Calculated properties

## GaIn3As4 structure under an imposed strain of +2%
HSE with spin-orbit coupling, exact exchange interpolated by composition results
min(ΔEΓX, ΔEΓL): 0.703 eV

## Ga2AsSb structure under an imposed strain of +1.7%
HSE with spin-orbit coupling, exact exchange interpolated by composition results
min(ΔEΓX, ΔEΓL): 0.181 eV

## Ga3InAs4 structure under an imposed strain of +1.5%
HSE with spin-orbit coupling, exact exchange interpolated by composition results
min(ΔEΓX, ΔEΓL): 0.590 eV